At the RPBE at r²SCAN's lattice level, the ($\mathrm{Ga_{Si}}$ + $\mathrm{H_{i}}$) complex in 4H-SiC (4H polytype, charge 0, C1 symmetry) shows a H–C bond length at the defect of 1.109 angstrom.